First-principles data

## otherwise H-covered Ge(110), loss peak (mostly the Ge-H stretch of GeH bonded to three Ge; the lower in wavenumber of 2 such) in the infrared difference spectrum (after less before, reacting groups only, field normal to the surface, 20 cm-1 line width) of the step BH3(g) → BH2* + H* (at two bonded surface atoms (bare Ge and bare Ge)), 1.4 nm² cell
r2SCAN+rVV10 results
remark: not checked against measurements; the product may have lower forms
infrared intensity lost (per cell, as that of one line of the same height): 13 km/mol